1. Zn₄Pd₂Ba₃ [C2/m, No. 12], (110) facet, 8.3-Å-thick slab: PET-OMat-S (machine-learned potential) γ_surf 0.53 J/m²